Q: What does r2SCAN give for Ni6Mg2C (space group Fm-3m)?
A: The first-neighbor distance r(Ni–C) is 1.88 Å and the first-neighbor distance r(Mg–Ni) is 2.59 Å.

Task: estimate the r2SCAN result for NdCeN2 (space group R-3m).
Answer: first-neighbor distance r(Ce–N) 2.51 Å and first-neighbor distance r(Nd–N) 2.59 Å